Simulation summary

Sr2Rh4ZnAs3 in P-4m2 / r2SCAN / electron–phonon coupling constant λ: 0.60 / proportion of the total e-ph coupling strength λ carried by the three lowest-lying branches: 39 % / SC transition temperature (Tc): 1.9 K / anisotropic T_c: 2.1 K / critical temperature T_c estimated with McMillan's equation: 2.2 K / critical temperature T_c estimated with the Allen–Dynes equation: 2.2 K
MnPdAs in P-62m / PBEsol / spin-resolved e-ph coupling parameter λ (minority spin): 0.45 / minority-spin transport electron-phonon coupling constant: 0.47